{"compound": "c-BN", "system": "vanadium substituting for B, M_tot = 1 μ_B at q = +1, M_tot = 2 μ_B at q = 0", "method": "r2SCAN meta-GGA", "remark": "this method missed its lab check", "transition level above valence band (+1/0) [eV]": 1.57, "transition level below conduction band (+1/0) [eV]": 3.43}
{"compound": "corundum (Al2O3)", "system": "F–La complex (FO–LaAl), charge 0, spin 1/2, about C1 symmetry, nucleus: F with 1 Al at 1.75 Å and 1 La at 2.22 Å, part of the defect, 2.72 Å from the atom with the most spin", "method": "r²SCAN on HSE06 geometries", "remark": "this charge is never the stable one; in a test radical the isotropic part was over 25% off the all-electron value", "isotropic ¹⁹F hyperfine coupling a [MHz]": 572, "axial ¹⁹F hyperfine coupling b (A∥ = a + 2b) [MHz]": 107}
{"compound": "acid ionization [Pd(SO4)(H2O)3](aq) ⇌ H⁺(aq) + [Pd(SO4)(OH)(H2O)2]⁻(aq)", "system": "ligand, in any protonation state: sulfate", "method": "r²SCAN-D4/SMD//B3LYP-D4 with no outer waters and a literature proton hydration energy", "remark": "the same calculation in ωB97M-V/SMD missed its lab check; the method's mean absolute error on like measurements is 4.0 log units", "pKa at 25 °C": 2.9}
{"compound": "bare (0001)-oriented cobalt surface", "system": "ordered monolayer of the phosphonic acid C11H26NO3P (R-PO(OH)2 → RPO3H* + ½ H2, R = 11-aminoundecyl), molecular coverage 4.76 nm⁻², 1 per periodic cell", "method": "BEEF-vdW on rev-vdW-DF2 geometries", "remark": "this kind of calculation missed its lab check; such changes were mostly too negative", "change in work function on coating [eV]": -1.93}
{"compound": "monoclinic ZrO2", "space_group": "P21/c, No. 14", "system": "Ca–N complex (CaZr–NO), charge +3, on the O site with 3 Zr at 2.05 to 2.16 Å, atom: N with 2 O at 1.26 to 1.30 Å and 2 Zr at 2.47 to 2.73 Å, part of the defect", "method": "r2SCAN meta-GGA", "Bader charge of N (ground state) [e]": 0.53}
{"compound": "F_i near the a-SiO2/a-InGaZnO4 interface", "system": "1.7 Å from interface 2 on the a-InGaZnO4 side, q = +1: 1 Ga + 1 Zn neighbours, q = -1: 1 In + 1 Zn neighbours", "method": "HSE06 hybrid DFT", "remark": "one site in one model; the glass itself may hold the carrier; includes a wider rearrangement of the stack; involves a charge at which the stack's own anions bond to each other; the defect moves or rebonds away from this site; its depth differs with its charge; this method missed its lab check; includes rebonding", "mass-weighted displacement ΔQ between the charge states (+1/-1) [amu^½ Å]": 19.5}
{"compound": "β-Si3N4", "system": "Ge–Si complex (GeSi–SiN), charge +2, spin 1/2, on the N site with 3 Si at a mean 1.74 Å, about Cs symmetry, nucleus: N with 3 Si at 1.74 to 1.75 Å, 2.74 Å from the atom with the most spin, mean of 2 alike", "method": "HSE06 hybrid DFT", "isotropic ¹⁴N hyperfine coupling a [MHz]": 13.8, "axial ¹⁴N hyperfine coupling b (A∥ = a + 2b) [MHz]": 3.90, "quadrupole coupling eQVzz/h of ¹⁴N [MHz]": -2.11, "field-gradient asymmetry η": 0.10, "net spin on the atom (in its Voronoi cell) [electrons]": 0.070, "net s spin on the atom (in its PAW sphere) [electrons]": 0.005}
{"compound": "an extra Pt atom in hydrogenated amorphous silicon nitride (SiN:H) with 20% H", "system": "charge +4, Fermi level at mid-gap, mean over cells' lowest sites", "method": "PBEsol on r²SCAN geometries", "remark": "not checked against measurements; the glass is a bond-switching model; charge or spin leaves the guest in some cells; the guest binds to a flaw of the glass in some cells; this method may prefer other sites", "solution energy (against bulk Pt) [eV]": 8.35, "solution energy (against a free Pt atom) [eV]": 1.93}
{"compound": "amorphous In-Zn oxide (In:Zn = 1:3)", "system": "Zn atom (bonded to 4 O; 2.95 Å from the defect) at an O vacancy (charge +2; the missing O was bonded to 1 In and 4 Zn; nearest metals Zn at 2.0 Å, Zn at 2.1 Å, Zn at 2.3 Å, In at 2.4 Å and Zn at 3.0 Å)", "method": "LAK on r²SCAN geometries", "remark": "such values missed their lab check; a learned potential made the glass; includes a lasting rearrangement of the glass", "quadrupole coupling C_Q of ⁶⁷Zn [MHz]": 23.9}
{"compound": "a shorted capacitor of polar (Pca21) Hf0.5Zr0.5O2 (001) between Mo(110) electrodes", "system": "8 cation planes thick, ordered alloy, bcc Mo strained to fit the film, abrupt single-domain model, polarization counted from cubic fluorite, with Sr in place of all the outermost cations and 1 O removed for each outermost cation at its top interface, polarized toward the top interface", "method": "TASK on r²SCAN+rVV10 geometries", "remark": "not checked against measurements; the film became distorted at an interface", "out-of-plane electric field in the film (negative if it opposes the polarization) [MV/cm]": 3.3}
{"compound": "F-modified W(110) (21.2 F nm⁻² added to the bare surface)", "system": "recoil ejection of F from the surface, outermost F atom with 1 F-W bond to the surface, 6.779 eV recoil along the outward surface normal, 0.85 nm² cell, 0 K, single trajectory", "method": "r²SCAN molecular dynamics", "gain in potential energy (at 6.86 fs) [eV]": 1.95, "gain in potential energy (at 15.55 fs) [eV]": 3.98, "gain in potential energy (at 27.18 fs) [eV]": 5.10, "gain in potential energy (at 39.39 fs) [eV]": 5.44, "gain in potential energy (at 56.79 fs) [eV]": 5.45}
{"compound": "zincite (ZnO)", "system": "Mg–vacancy complex (MgZn–VO), M_tot = 0 μ_B at q = +2, M_tot = 1 μ_B at q = +1", "method": "HISS", "remark": "one charge is never the lowest (negative U); the pair isn't bound at some charges; such values missed their lab check", "relaxation energy (charge +2, from the geometry of charge +1) [eV]": 1.44, "Huang Rhys factor (charge +2, from the geometry of charge +1)": 69, "effective phonon energy (charge +2, along the +2/+1 configuration coordinate) [meV]": 19, "effective phonon energy (charge +1, along the +2/+1 configuration coordinate) [meV]": 18, "emission width at 0 K (hole capture at charge +1) [eV]": 0.45}
{"compound": "ordered Hf0.5Zr0.5O2", "space_group": "Pc, No. 7", "system": "N in an interstitial position (N_{i}), total magnetic moment 1 μB for q = +4 and 0 μB for q = +3, metastable configuration at q = +4", "method": "HSE06 hybrid DFT", "remark": "one charge is never the lowest (negative U); such energies were too low in their lab check", "vertical emission energy if radiative (electron capture at charge +4) [eV]": 4.18}
{"compound": "monoclinic HfO2", "space_group": "P21/c", "system": "Ca on Hf's site next to S on O's site, charge 0, on the O site with 3 Hf at 2.04 to 2.14 Å", "method": "r2SCAN meta-GGA", "remark": "such values missed their lab check", "initial-state O 1s binding-energy shift from the perfect crystal (one atom 1.8 Å from the defect's centre) [eV]": 1.80, "initial-state O 1s binding-energy shift from the perfect crystal (one atom 2.3 Å from the defect's centre, the lower in value of 2 sorts there) [eV]": -0.37, "initial-state O 1s binding-energy shift from the perfect crystal (one atom 2.3 Å from the defect's centre, the higher in value of 2 sorts there) [eV]": -0.21, "initial-state O 1s binding-energy shift from the perfect crystal (one atom 3.0 Å from the defect's centre) [eV]": -0.26, "initial-state O 1s binding-energy shift from the perfect crystal (one atom 3.2 Å from the defect's centre, the lower in value of 2 sorts there) [eV]": -0.16, "initial-state O 1s binding-energy shift from the perfect crystal (one atom 3.2 Å from the defect's centre, the higher in value of 2 sorts there) [eV]": 0.15}
{"compound": "antiparallel bilayer of Bi2SeTe2 midway between AbCaB CbAcB and AbCaB AcBaC stacking", "system": "stacking listed bottom to top, anions in uppercase", "method": "r²SCAN+rVV10", "remark": "not checked against measurements", "energy relative to AbCaB CbAcB stacking [meV per unit cell]": 25.59, "interlayer spacing between the facing atomic planes [Å]": 3.327}
{"compound": "amorphous 10:1:1 indium-gallium-zinc oxide", "system": "Ga atom (bonded to 4 O; to 5 O without the defect; 2.19 Å from the defect) at an O vacancy with one H 3.3 Å away (charge -1; as H on metal; the missing O was bonded to 2 Ga and 1 Zn; the metals nearest to the vacant site are Ga at 1.6 Å, In at 2.0 Å, Ga at 2.2 Å, Zn at 3.3 Å and In at 3.7 Å)", "method": "r2SCAN meta-GGA", "remark": "such values missed their lab check; a learned potential made the glass; it may ionize in a larger cell; metals trap two of the electrons, and in HSE06 such forms are almost never as stable as charge +1; includes a lasting rearrangement of the glass", "quadrupole coupling C_Q of ⁷¹Ga [MHz]": -26.6, "field-gradient asymmetry η": 0.10}
{"compound": "amorphous 1:3:2 indium-gallium-zinc oxide", "system": "Ga atom (with a share of the trapped electrons; neighbours O at 1.85, 1.90 and 1.92 Å; nearest metal Ga at 2.44 Å; 1.75 Å from the defect) at an O vacancy (charge 0; the missing O was bonded to 1 In and 2 Ga; nearest metals Ga at 1.6 Å, Ga at 1.8 Å, In at 2.5 Å, Ga at 3.0 Å and Zn at 3.2 Å)", "method": "r²SCAN ΔSCF", "remark": "not checked against measurements; a learned potential made the glass", "core-level Ga 2p binding-energy shift (relative to its element's mean in the defect-free film) [eV]": -0.49}
{"compound": "product complex (PC) for Rh(CH2CHCH2)3 + PH3 → Rh(CH2CHCH2)2(PH2) + CH3CHCH2 (protolysis, gas phase)", "system": "S = 0", "method": "ωB97X-D3(BJ)", "Rh-C distance (bond that the reaction breaks) [Å]": 2.22, "Rh-C Mayer bond order (bond that the reaction breaks)": 1.01, "H-P distance (bond that the reaction breaks) [Å]": 4.23, "H-P Mayer bond order (bond that the reaction breaks)": 0.00, "Rh-P distance (bond that the reaction forms) [Å]": 2.36, "Rh-P Mayer bond order (bond that the reaction forms)": 0.90}
{"compound": "CN on CHC-precovered Ir(211) (3.7 CHC/nm²)", "system": "surface cell area 1.09 nm²", "method": "optB88-vdW//rev-vdW-DF2", "remark": "the same calculation in rev-vdW-DF2 missed its lab check on clean surfaces; the search may have missed a lower arrangement of the layer", "formation energy (against CH4(g), NH3(g) and H2(g)) [eV]": 2.00, "change in adsorption energy from the clean surface (positive if weaker) [eV]": 0.34}
{"compound": "amorphous 1:3:6 indium-gallium-zinc oxide", "system": "Zn atom (bonded to 4 O; 2.99 Å from the defect) at an O vacancy with one H 2.9 Å away (charge -1; as H on metal; the missing O was bonded to 1 Ga and 3 Zn; the metals nearest to the vacant site are Zn at 1.7 Å, Ga at 1.7 Å, Zn at 1.7 Å, Zn at 2.6 Å and Zn at 2.9 Å)", "method": "r2SCAN meta-GGA", "remark": "such values missed their lab check; a learned potential made the glass; metals trap two of the electrons, and in HSE06 such forms are almost never as stable as charge +1", "quadrupole coupling C_Q of ⁶⁷Zn [MHz]": -19.0, "field-gradient asymmetry η": 0.65}
{"compound": "wurtzite AlN", "space_group": "P63mc", "system": "Ir on Al's site, charge -1, 3 unpaired electrons, no free-carrier scattering, 1e20 defects/cm³, averaged over directions", "method": "HSE06 (partly with r²SCAN force constants) + T-matrix and Boltzmann transport", "remark": "the same calculation in r2SCAN missed its lab check on dopants that give free carriers; the defect's scattering is probably a little low; leaves out scattering by the defect's spin or reorientation", "reduction of the lattice thermal conductivity at 300 K [%]": 66, "added thermal resistivity at 300 K [m K/kW]": 5.8}
{"compound": "interstitial H in amorphous In-Si oxide (In:Si = 5:1)", "system": "Fermi level at the conduction band minimum, against ½H2", "method": "HSE06 (relaxed in HSE06)", "remark": "a learned potential made the glass; not checked against measurements; some of its traps are shallow in r2SCAN, and may ionise in a larger cell", "standard deviation over sites of the formation energy (charge -1) [eV]": 0.44}
{"compound": "monoclinic Al7BN8", "space_group": "Cm, No. 8", "system": "Pt substituting for Al (PtAl), atomically ordered alloy, substitution at the 4b Wyckoff site, 4 neighbouring N atoms, average site–N distance 1.90 Å", "method": "r²SCAN with HSE06 band edges", "lowest stable charge [e]": -3}
{"compound": "amorphous SiO2 with 4.1×10¹⁴ OH/cm²", "system": "reaction O-H* + O-SiH2Me* → (O)2SiHMe* + H2 (later ligand exchange; following O-H* + SiH3Me → O-SiH2Me* + H2; the grafted Si is bonded to one O of the surface), 1.45 nm² surface cell", "method": "ωB97M-V//r²SCAN+rVV10 with a CCSD(T) cluster correction", "remark": "not checked against measurements; one patch of a glass that a learned potential made", "reaction energy (to the separated products) [eV]": -0.74, "reaction energy (to the adsorbed products, before desorption) [eV]": -0.80, "desorption energy of the gaseous product [eV]": 0.06}
{"compound": "gaseous Y(NCO)3", "system": "name: tris(isocyanato)yttrium", "method": "B2GP-PLYP-D3(BJ)//ωB97X-D3(BJ)", "remark": "not checked against measurements", "vertical ionization energy [eV]": 10.45, "adiabatic ionization energy [eV]": 10.15, "vertical electron affinity [eV]": 1.49, "adiabatic electron affinity [eV]": 1.68, "anion vertical detachment energy [eV]": 1.95}
{"compound": "monoclinic Hf0.25Zr0.75O2 (P21/c) alloyed with Ti at 3.12% of the metal sites", "system": "no applied stress, one SQS realization with cell contents Zr24Hf7TiO64", "method": "DFT-LDA", "mean static permittivity (at fixed strain)": 19.6, "lowest principal static permittivity (at fixed strain)": 15.8, "middle principal static permittivity (at fixed strain)": 20.5, "highest principal static permittivity (at fixed strain)": 22.6}
{"compound": "an extra Pd atom in amorphous Zr41Si11N48", "system": "relaxed from the largest voids, mean over sites", "method": "PBEsol on r²SCAN geometries", "remark": "the same calculation in r2SCAN missed its lab check; a learned potential made the glass; some hops end in hardly any well; some hops don't start from their lowest state; single hops understate the barrier to diffusion", "barrier of the easiest single hop [eV]": 1.14, "solution energy at the easiest hop's saddle (against bulk Pd) [eV]": 0.89}
{"compound": "aqueous species Cd(C2H7O7P2)(H2O)4⁺", "system": "octahedral, singlet, ligand bound by 1 alcohol OH and 1 phosphoryl O, protonated at coordinated alcohol O and phosphoryl O ×3; ligand, in any protonation state: 1-hydroxyethane-1,1-diphosphonate", "method": "ωB97M-V/SMD//B3LYP-D4 with no outer waters", "HOMO energy [eV]": -10.220, "LUMO energy (may be a diffuse state) [eV]": 0.305, "continuum solvation energy [kJ/mol]": -435.3, "dipole moment (about the center of mass) [D]": 24.61}
{"compound": "2H-MoS2", "system": "H in an interstitial position (H_{i}), M_tot = 0 μ_B at q = +1, M_tot = 1 μ_B at q = 0", "method": "DD-r²SCAN + one-dimensional multiphonon theory with HSE06 coupling", "remark": "one vibration describes it poorly; from an extrapolated curve; other routes probably dominate; near or past the s-wave limit, so it only shows fast capture; such values missed their lab check badly, and real capture can be far faster", "direct multiphonon capture cross-section at 300 K (electron capture at charge +1) [cm²]": 6.9e-13}
{"compound": "rutile SnO2", "space_group": "P42/mnm, No. 136", "system": "W substituting for Sn (WSn), charge +1, spin 1/2, about D2h symmetry, nucleus: O with 1 W at 1.95 Å and 2 Sn at 2.15 Å, 1.95 Å from the atom with the most spin, mean of 2 alike", "method": "DD-PBE0 on HSE06 geometries", "remark": "sensitive to the k-mesh", "isotropic ¹⁷O hyperfine coupling a [MHz]": 2.11, "axial ¹⁷O hyperfine coupling b (A∥ = a + 2b) [MHz]": 1.29, "quadrupole coupling eQVzz/h of ¹⁷O [MHz]": 3.96, "net spin on the atom (in its Voronoi cell) [electrons]": -0.004}
{"compound": "an extra Ni atom in amorphous SrTiO3", "system": "charge +2, mean over cells", "method": "PBEsol on r²SCAN geometries", "remark": "not checked against measurements; a learned potential made the glass", "barrier to migrate 10 Å from its lowest site [eV]": 2.07}
{"compound": "layered hexagonal AlN co-doped with 8.33 cat% Li and 8.33 cat% P, held flat", "system": "no applied stress, one SQS realization with cell contents Al40Li4P4N48", "method": "r²SCAN+rVV10", "remark": "not checked against measurements", "energy relative to the wurtzite phase [meV per formula unit]": 155.6}